First-principles data

Crystal & Space group & System & Functional & Remark & Result \\
\hline
RuScSi & Pnma, #62 & (101) top surface, current in that plane and perpendicular to [010], single crystal with fully diffuse surfaces & r²SCAN + a Boltzmann size-effect model & not checked against measurements; its bulk resistivity comes from a calculation that missed its lab check & resistivity at 295 K for a film thickness of 5 nm 118 uOhm cm; resistivity at 295 K for a film thickness of 10 nm 108 uOhm cm; resistivity at 295 K for a film thickness of 20 nm 104 uOhm cm \\
NiAs-type NiSb & - & averaged over orientations, single crystal with fully diffuse surfaces & r²SCAN+SOC + a Boltzmann size-effect model & not checked against measurements; its bulk resistivity comes from a calculation that missed its lab check & resistivity at 295 K for a film thickness of 5 nm 18.4 uOhm cm; resistivity at 295 K for a film thickness of 10 nm 13.7 uOhm cm; resistivity at 295 K for a film thickness of 20 nm 11.1 uOhm cm; resistivity at 295 K for a film thickness of 50 nm 9.59 uOhm cm \\